DFT results

Compound	Space group	Case	measured	Method	Remark	Result
MoRuN2	#58	(100) surface plane, 4.9 Å slab	-	LDA	-	work function 5.2 eV
In3GaSe3S	P3m1	neutral In-on-Se antisite (site 1 of 3), 32-atom cell	-	PBE+D3	doubtful	net spin moment of the cell 0.333 μB; largest spin moment on one atom 0.036 μB
ordered W0.75Mo0.25Se2	#25	Br_Se (site 2 of 4), 1 in every 16 substituted	-	PBE+D3(BJ)	-	theoretical widest gap near the Fermi level 0.639 eV; theoretical gap between filled and empty levels 0.000 eV
hcp Zn	P63/mmc	(0001) surface, 20.9 Å film	surface energy = 0.4 J/m² (single crystal, (0001) face, 298 K, approximate value, cleavage)	MACE-MPA-0 (machine-learned potential)	-	surface energy 0.3 J/m²